DFT results

At the LC-ωPBE level, neutral antisite aluminum on the indium sublattice (site 2 of 2) in Sc$_{3}$In$_{2}$AlN$_{6}$ (space group Pmm2, no. 25) (48 atoms per supercell) shows a theoretical largest energy gap near the Fermi level of 7.424 eV and a theoretical highest occupied to lowest unoccupied eigenvalue gap of 7.424 eV. According to DFT-HSE06, a substitutional selenium impurity at the iodine site in Cu$_{2}$HgBr$_{3}$I (space group P1, no. 1) (substituted fraction x = 1/5) has a theoretical largest energy gap near the Fermi level of 0.931 eV, a theoretical highest occupied to lowest unoccupied eigenvalue gap of 0.717 eV, a net spin magnetic moment per cell of 1 μ_B and a largest atomic spin magnetic moment of 0.266 μ_B. At the EV93 level, a substitutional arsenic impurity at the nitrogen site (next to 2 Ga and 2 In) in In$_{2}$Ga$_{2}$AlN$_{5}$ (space group Cm, no. 8) (substituted fraction x = 1/25) shows a theoretical largest energy gap near the Fermi level of 0.673 eV and a theoretical highest occupied to lowest unoccupied eigenvalue gap of 0.673 eV. At the ωB97X level, a neutral O vacancy (site 2 of 4) in SnZrGe2O7 (space group C2) (33-atom cell) shows a theoretical largest energy gap near the Fermi level of 7.979 eV and a theoretical highest occupied to lowest unoccupied eigenvalue gap of 7.979 eV. According to HISS, orthorhombic V$_{2}$O$_{5}$ (space group Pmmn, no. 59) (remark: doubtful: it relaxed to a cell whose proportions differ from the given one's by over 8%) has a theoretical largest energy gap near the Fermi level of 4.545 eV and a theoretical highest occupied to lowest unoccupied eigenvalue gap of 4.545 eV. Measurements on it find a band gap of 2.3 eV. At the DFT-HSE06 level, a substitutional titanium impurity at the antimony site (site 2 of 4) in a sheet of In$_{2}$Sb$_{4}$Se$_{4}$Te$_{5}$ (substituted fraction x = 1/8) shows a theoretical largest energy gap near the Fermi level of 0.767 eV and a theoretical highest occupied to lowest unoccupied eigenvalue gap of 0.000 eV. According to DFT-HSE06, a substitutional arsenic impurity at the sulfur site (site 6 of 7) in MgCd$_{2}$Zn$_{4}$S$_{7}$ (space group Cm, no. 8) (substituted fraction x = 1/14) has a theoretical largest energy gap near the Fermi level of 1.742 eV and a theoretical highest occupied to lowest unoccupied eigenvalue gap of 0.000 eV. According to r2SCANh, a substitutional arsenic impurity at the phosphorus site (site 1 of 2) in α-P$_{3}$N$_{5}$ (space group C2/c, no. 15) (substituted fraction x = 1/12) has a theoretical largest energy gap near the Fermi level of 4.873 eV and a theoretical highest occupied to lowest unoccupied eigenvalue gap of 4.873 eV. In experiments on P3N5 (amorphous), the optical gap is 5.1 eV (film, approximate value). According to DFT-HSE06, neutral antisite sulfur on the gallium sublattice (next to 1 Ga, 2 S and 1 Se) in a sheet of Ga$_{2}$SeS (32 atoms per supercell) has a theoretical largest energy gap near the Fermi level of 1.454 eV, a theoretical highest occupied to lowest unoccupied eigenvalue gap of 1.318 eV, a net spin magnetic moment per cell of 1 μ_B and a largest atomic spin magnetic moment of 0.426 μ_B. According to DD-r2SCANH+SOC, W$_{2}$MoTe$_{6}$ (space group P3m1, no. 156) has a theoretical largest energy gap near the Fermi level of 0.903 eV and a theoretical highest occupied to lowest unoccupied eigenvalue gap of 0.903 eV. According to r2SCAN+rVV10, a substitutional silver impurity at the zinc site in FrZnAs (space group P$\bar{6}$m2, no. 187) (substituted fraction x = 1/12) has a theoretical largest energy gap near the Fermi level of 0.342 eV and a theoretical highest occupied to lowest unoccupied eigenvalue gap of 0.000 eV. At the DFT-HSE06 level, a substitutional arsenic impurity at the oxygen site (site 1 of 2) in hexagonal BaTiO$_{3}$ (space group P6$_{3}$/mmc, no. 194) (substituted fraction x = 1/18) (remark: doubtful) shows a theoretical largest energy gap near the Fermi level of 0.979 eV, a net spin magnetic moment per cell of 0.000 μ_B and a largest atomic spin magnetic moment of 0.000 μ_B. When undoped BaTiO3 (tetragonal, P4mm) is measured, the band gap is 3.3 eV.